Task: estimate the r2SCAN meta-GGA result for TiNi (titanium nickelide) in P2/m, No. 10 (non-spin-polarized).
Answer: density 6.69 g/cm³ and states at Fermi level 1.119 per eV per atom
In the lab, TiNi (austenite, Pm-3m) shows a density of 6.45 g/cm³.

Q: What does HSE06 hybrid DFT give for Li$_{3}$MgCO$_{7}$P in P$\bar{1}$, No. 2?
A: The computed least direct gap is 7.49 eV, the density is 2.52 g/cm³ and the energy above competing phases is 38 meV/atom.

Q: What does PBEsol+DMFT at 600 K with a fixed double counting, paramagnetic give for Cr$_{4}$LiSe$_{5}$ in I4/m, No. 87?
A: The paramagnet's gap by DMFT is 0.0 eV, the largest instantaneous local moment along one axis by DMFT is 3.99 μB and the paramagnet's largest lasting local moment along one axis by DMFT is 3.85 μB.

Q: What does HSE06, with r2SCAN's spin-orbit correction give for CdSiAsP in I2$_{1}$2$_{1}$2$_{1}$, No. 24 (light: 638, lifetime: 1, gap: HSE06, bands: semilocal)?
A: The computed band gap in the cell is 1.84 eV.

Task: estimate the r2SCAN+U result for Tc$_{2}$CrLiO$_{6}$ in R3, No. 146.
Answer: bulk modulus 150 GPa

Q: What does r2SCAN+rVV10 give for TiCuTeO$_{5}$ in C2/m, No. 12?
A: The largest atomic moment is 0.63 μB, the magnetisation is 0.00 T and the lead of parallel spins over the best other order is -20 meV per magnetic atom.

Q: What does r2SCAN meta-GGA give for Rh$_{2}$Mg$_{2}$O$_{5}$ in Pbam, No. 55?
A: The volume is 10.0 Å³/atom.

Q: What does r2SCAN+rVV10 give for GaRhYSb$_{3}$ in P3m1, No. 156?
A: The computed band gap is 0.00 eV.